First-principles data

NiPdSb₂ in No. 164, (101̄1) surface plane, non-spin-polarized by r2SCAN+rVV10 => work function φ 4.66 eV
Ba₁₃B₆₆ in No. 123 by r2SCAN+rVV10 => calculated density 4.36 g/cm³, energy above the lowest-energy combination of other phases 24 meV/atom, cohesive energy per atom 6.11 eV per atom, N(E_F) 0.03 per eV per atom